Formula	Case	Functional	Remark	Result
second intermediate in the aqueous cleavage of the Si-O bond of Si(OSiH3)(OH)2-OSiH3 (a cluster model of SiO2) by water (helped by NH4⁺)	3 further explicit waters, etchant at 1 mol/L, associative path; at this point: adduct	ωB97M-V/SMD//B3LYP-D4	-	Wiberg bond index of the Si–O bond to the leaving group 0.48; q_IAO(central Si) 1.85 e; IAO charge on the leaving O -0.98 e
a single Ru adatom on Cu(111) under 1.5% of biaxial compression	-	r²SCAN+rVV10	this method missed its lab check on metal adatoms	energy change on adsorbing an isolated atom on the surface (negative if bound) -3.436 eV
Si(100)-(2×1):H with one H per dimer atom	reaction Si-H* + Ru(cymene)(chd) → Si-Ru(chd)(cymene·H)* (Ru(cymene)(chd) = (1,3-cyclohexadiene)(p-cymene)ruthenium), 1.18 nm² slab cell, gas phase at 10 Pa	transition-state theory on optB88-vdW//r²SCAN+rVV10	r2SCAN+rVV10 missed its lab check on sticking probabilities; a higher saddle may lie on the way; a lower path may exist; crowded by its periodic images; with estimated vibrations	log10(k/s⁻¹) from the adsorbed state at 250 °C 2.6
atomic H adsorbed on fluorinated wurtzite ZnO(10-10), with 11.9 F per nm²	surface coverage 0.75 /nm²	r²SCAN+rVV10	a self-trapped state could be lower; the gap nearly closes, so it's sensitive to the cell and method; the surface is metastable, as it has a lower form; a bond of the surface opens	shortest bond length between an H atom of the adsorbate and an O atom of the surface 0.97 angstrom
melt-quenched amorphous InGaZnO4 (quench rate 3 K/ps)	Ga atom (with a share of the trapped electrons; neighbours O at 1.87, 1.87 and 1.92 Å; nearest metal In at 2.61 Å; 1.47 Å from the defect) at an O vacancy (charge 0; the missing O was bonded to 1 In, 1 Ga and 1 Zn; nearest metals Ga at 1.5 Å, Zn at 1.8 Å, In at 1.8 Å, In at 3.4 Å and Zn at 3.4 Å)	DFT-r2SCAN	not checked against measurements; a learned potential made the glass; with the core hole its sign may differ	initial-state Ga 1s core-level shift (CLS) from the mean Ga binding energy in the defect-free film 0.32 eV; ΔE_B(Ga 1s, initial state) with respect to the same site in the defect-free cell 0.43 eV
bare a-HfO2	MoCl5 adsorbed on a full inhibitor layer of aniline (bound by aniline → C6H6N* + H*; 1.7 per nm²), 1.19 nm² slab cell, gas phase at 10 Pa	transition-state theory on r²SCAN+rVV10	not checked against measurements; one patch of a glass that a learned potential made; with estimated vibrations	log10 θ_eq of the intact molecule at 400 °C, neglecting reactions 0.0
bare Rh(111) surface	Nb atom (in Cl4Nb; bonded to 4 Cl, and to 3 Rh of the surface) of reacted NbCl5 (split into Cl4Nb (on Rh) and Cl (on Rh)), at a coverage of 1.01/nm²	r²SCAN+rVV10	other products may be lower	Nb-Cl bond length (min) 2.32 angstrom; longest Nb–Cl bond 2.48 angstrom; minimum adsorbate–substrate bond length d(Nb–Rh) 2.30 angstrom; longest Nb–Rh bond length to the surface 2.96 angstrom; z coordinate relative to the highest non-hydrogen atom of the slab without adsorbate 2.2 angstrom
pyridine adsorbed on diamond(100)-(2×1), with one H on each dimer atom	molecular adsorbate, areal density 0.99 nm⁻²	rev-vdW-DF2//r²SCAN+rVV10	not checked against measurements	adsorption energy (negative if bound) -0.35 eV